When tetragonal FePd2Cu in #123 (uniaxial strain ε = +0.75% along [001]) is calculated with MACE-MPA-0 (machine-learned potential), the energy relative to the unstrained cell is 0.203 meV/atom and the uniaxial stress, positive in tension is 0.625 GPa.
When trigonal ScInAlN3 in #156 (uniaxial strain ε = -0.75% along [1-100]) is calculated with TPSS, the energy relative to the unstrained cell is 0.695 meV/atom and the uniaxial stress, positive in tension is -2.438 GPa.
We ran PET-MAD-S 1.6 (machine-learned potential) on monoclinic BaCF in #12 (-1.2% isotropic strain within the (001) plane) and found that its energy relative to the unstrained cell is 1.710 meV/atom and its mean in-plane stress, positive in tension is -1.001 GPa.
We ran DFT-LDA on monoclinic SnSi4Ge2C in #8 (-3% isotropic strain within the (001) plane) (remark: doubtful) and found that its energy relative to the unstrained cell is 17.02 meV/atom.
We ran PET-OMAD-S (machine-learned potential) on trigonal HfTiSn2C4 in #156 (-2% isotropic strain within the (11-20) plane) and found that its energy relative to the unstrained cell is 8.914 meV/atom and its mean in-plane stress, positive in tension is -4.527 GPa.
When TiRuFeGe in F-43m (-1.5% uniaxial strain along [001]) is calculated with PET-OMat-S (machine-learned potential), the energy relative to the unstrained cell is 2.803 meV/atom and the uniaxial stress, positive in tension is -4.609 GPa.
We ran mBEEF on Sn2OFBr in Cmme (+3.6% shear strain between [010] and [001]) and found that its energy relative to the unstrained cell is -3.755 meV/atom and its shear stress is 0.030 GPa.
We ran Stillinger-Weber (force field) on orthorhombic CdZn3Se3Te in #25 (uniaxially strained by +2.4% along [010], zero transverse strain) and found that its energy relative to the unstrained cell is 5.040 meV/atom and its uniaxial stress, positive in tension is 2.555 GPa.
We ran optPBE-vdW on monoclinic Ca2InSbO6 in #12 (-0.8% isotropic strain within the (100) plane) and found that its energy relative to the unstrained cell is 1.575 meV/atom and its mean in-plane stress, positive in tension is -2.216 GPa.
We ran r2SCAN+rVV10 on monoclinic mercuric cyanamide in #14 (uniaxial strain ε = +2.4% along [001]) and found that its energy relative to the unstrained cell is 0.591 meV/atom and its uniaxial stress, positive in tension is 0.526 GPa.
We ran HISS on rhombohedral Sr2PtAl in #160 (uniaxial strain ε = +2% along [11-20]) (remark: doubtful) and found that its energy relative to the unstrained cell is 1.608 meV/atom.
We ran GFN1-xTB (tight binding) on hexagonal ordered Si0.5Sn0.5 in #187 (+1.6% isotropic strain within the (0001) plane) and found that its energy relative to the unstrained cell is 3.748 meV/atom and its mean in-plane stress, positive in tension is 1.551 GPa.
When InAl2GaBAs5 in Cm (+3% biaxial strain in the (001) plane) is calculated with GGA-PBEsol, the energy relative to the unstrained cell is 14.37 meV/atom and the mean in-plane stress, positive in tension is 3.426 GPa.
When wurtzite indium(III) antimonide (uniaxially strained by +1.5% along [0001], zero transverse strain) is calculated with DFT-LDA, the energy relative to the unstrained cell is 2.143 meV/atom and the uniaxial stress, positive in tension is 1.339 GPa.
We ran PET-OMat-S (machine-learned potential) on tetragonal CaIrSn in #129 (-1.5% isotropic strain within the (001) plane) and found that its energy relative to the unstrained cell is 4.964 meV/atom and its mean in-plane stress, positive in tension is -2.243 GPa.
We ran r2SCAN+D3(BJ)+SOC on monoclinic arsenic(III) telluride (uniaxial strain ε = -1.5% along [001]) and found that its energy relative to the unstrained cell is 0.745 meV/atom and its uniaxial stress, positive in tension is -0.553 GPa.
We ran SevenNet-0 (machine-learned potential) on trigonal NaInSnF6 in #149 (+1% isotropic strain within the (0001) plane) and found that its energy relative to the unstrained cell is 0.534 meV/atom and its mean in-plane stress, positive in tension is 0.456 GPa.
We ran r2SCAN+D3(BJ) on TiF in R-3m (+2% biaxial strain in the (0001) plane, other dimensions held) and found that its energy relative to the unstrained cell is 8.764 meV/atom and its mean in-plane stress, positive in tension is 5.383 GPa.
When rhombohedral LiScSn2O6 in #146 (uniaxial strain ε = +2.4% along [0001]) is calculated with DFT-LDA, the energy relative to the unstrained cell is 3.480 meV/atom and the uniaxial stress, positive in tension is 4.141 GPa.
When half-Heusler TiIrAs in F-43m (+0.5% biaxial strain in the (001) plane) is calculated with vdW-DF-C09, the energy relative to the unstrained cell is 0.523 meV/atom and the mean in-plane stress, positive in tension is 0.986 GPa.
When monoclinic Cs2Cd2SPo2 in #12 (uniaxially strained by +3% along [001], zero transverse strain) is calculated with GGA-PBEsol, the energy relative to the unstrained cell is 2.151 meV/atom and the uniaxial stress, positive in tension is 0.596 GPa.
We ran DFT-LDA on rhombohedral Mg5SSeTe3 in #160 (uniaxial strain ε = -1.6% along [0001]) and found that its energy relative to the unstrained cell is 1.177 meV/atom and its uniaxial stress, positive in tension is -0.770 GPa.
We ran PET-OMAD-S (machine-learned potential) on trigonal SrBiAsO6 in #149 (-1.2% isotropic strain within the (0001) plane) and found that its energy relative to the unstrained cell is 3.373 meV/atom and its mean in-plane stress, positive in tension is -3.205 GPa.
When Pb7Sn3 in C2/m (+2% biaxial strain in the (001) plane) is calculated with GGA-PBEsol (remark: doubtful), the energy relative to the unstrained cell is 5.851 meV/atom.